Calculated properties

Fe3Al [Fm-3m] by DFT (PBEsol) => magnetic moment per atom 1.49 μB/atom; vs experiment: saturation moment per atom = 1.3 μB
Ni4Cd3Si3 [Pm], +1.6% biaxial strain in the (100) plane by SevenNet-l3i5 (machine-learned potential) => cell volume per atom 15.3 Å³ per atom
Al7As3Sb4 [No. 8] by HSE06 hybrid DFT => computed lowest direct bandgap 1.711 eV
Sn2BiTaO6 [Pmm2] by r2SCAN meta-GGA => computed lowest direct bandgap 2.048 eV
KAlZr2O6 [Amm2] by DFT-LDA (remark: doubtful: it includes the strain energy of another functional's geometry) => heat of formation -3.13 eV per atom
TaSbO5 [No. 38] by DFT-LDA => computed lowest direct bandgap 1.889 eV
wadsleyite (dimagnesium silicate), -1% uniaxial strain along [001] by PET-OMAD-S (machine-learned potential) => strain energy 0.665 meV atom⁻¹, uniaxial stress (tension positive) -2.211 GPa
SiC [Amm2], +3% biaxial strain in the (001) plane by DFT-LDA => computed energy gap 0.28 eV; vs experiment: unstrained SiC (hexagonal, P63mc): band gap = 3.26 eV